## Li3PSe4 (Pmn21), -1.6% biaxial strain in the (010) plane
rMS-RPBEl results
remark: doubtful
hole effective mass (harmonic mean over directions): 1.361 m_e

## ReNa2F6 (No. 164)
OFR2 results
hole effective mass (harmonic mean over directions): 4.518 m_e
largest local magnetic moment (spin contribution): 2.492 μ_B

## C14H8Se2 (P21/c), +1% biaxial strain in the (100) plane
LDA results
hole effective mass (harmonic mean over directions): 3.361 m_e

## ordered Mg0.25Cd0.5Hg0.25S (No. 121), +1.6% uniaxial strain along [100]
r²SCAN results
hole effective mass (harmonic mean over directions): 0.475 m_e
median energy of optical transitions: 6.083 eV
E_strained − E_unstrained: 0.521 meV per atom
uniaxial stress (tension positive): 0.457 GPa

## C12H12N2Te2 (No. 2)
r2SCAN+D3(BJ) results
hole effective mass (harmonic mean over directions): 1.294 m_e

## Sn3Nb2S10 (No. 12), +3% shear strain between [010] and [100]
HSE06+D3(BJ) results
remark: doubtful
hole effective mass (harmonic mean over directions): 0.908 m_e

## C8H4Cr2S8P2 (No. 64)
rVV10 results
remark: doubtful
hole effective mass (harmonic mean over directions): 1.527 m_e

## strontium selenide (No. 221), on the lattice of BaSe
LDA results
hole effective mass (harmonic mean over directions): 0.365 m_e

## Ga2MgSiN4 (No. 121)
GGA-PBEsol results
hole effective mass (harmonic mean over directions): 0.972 m_e
VRH shear modulus G: 103.4 GPa
isotropic Young's modulus in the Voigt–Reuss–Hill (VRH) scheme: 261.9 GPa
elastic stiffness c11: 286.3 GPa
elastic stiffness c12: 131.4 GPa

## AlScLu2O6 (No. 12), -1.5% uniaxial strain along [010]
GGA-PBEsol results
hole effective mass (harmonic mean over directions): 1.156 m_e
E_strained − E_unstrained: 2.028 meV per atom
uniaxial stress (tension positive): -3.925 GPa

## NbAg3O4 (No. 121)
mBJ results
remark: doubtful
hole effective mass (harmonic mean over directions): 2.326 m_e

## InBiS3 (No. 160), on the lattice of BiInSe3
SCAN+rVV10 results
remark: doubtful
hole effective mass (harmonic mean over directions): 1.060 m_e

## RbZn2Cl5 (C2)
r²SCAN results
remark: doubtful
hole effective mass (harmonic mean over directions): 1.755 m_e

## ordered SnSe0.5Te0.5 (No. 31), +2.4% uniaxial strain along [100], other dimensions held
LDA results
hole effective mass (harmonic mean over directions): 0.357 m_e

## W2HfS8 (No. 164)
r2SCAN+D3(BJ) results
remark: doubtful
hole effective mass (harmonic mean over directions): 0.775 m_e

## AuAgGeO2 (No. 15)
r²SCAN results
remark: doubtful
hole effective mass (harmonic mean over directions): 0.471 m_e

## zinc metasilicate (No. 155), -1.5% biaxial strain in the (0001) plane
PBEsol+D3 results
remark: doubtful
hole effective mass (harmonic mean over directions): 1.266 m_e

## Al3Ga4P6As (No. 160), on the lattice of In4Al3P6As
GGA-PBEsol results
hole effective mass (harmonic mean over directions): 0.219 m_e

## SnTeS4 (P2/m), +3% shear strain between [100] and [010]
N12 results
remark: doubtful
hole effective mass (harmonic mean over directions): 0.760 m_e

## higher manganese silicide Mn4Si7, +1.6% uniaxial strain along [001]
r²SCAN results
remark: doubtful
hole effective mass (harmonic mean over directions): 2.032 m_e

## O3-NaCoO2 (R-3m), -0.5% uniaxial strain along [1-100]
WC results
remark: doubtful
hole effective mass (harmonic mean over directions): 4.359 m_e

## coesite (silica) (No. 15), +2% biaxial strain in the (100) plane, other dimensions held
GGA-PBEsol results
hole effective mass (harmonic mean over directions): 3.186 m_e
median energy of optical transitions: 12.71 eV
E_strained − E_unstrained: 5.672 meV per atom
average in-plane stress (σxx + σyy)/2 (tensile > 0): 4.394 GPa

## Xe (Fm-3m), at 4 GPa
GAM results
hole effective mass (harmonic mean over directions): 0.849 m_e

## Be2CsI5 (No. 5)
GAM results
remark: doubtful
hole effective mass (harmonic mean over directions): 1.051 m_e